CsAsCl4 (P21) by hybrid DFT (HSE06) → calculated lowest direct bandgap 3.85 eV
ordered Mg0.5Cd0.5SnP2 (I-4) by hybrid DFT (HSE06) → calculated lowest direct bandgap 1.72 eV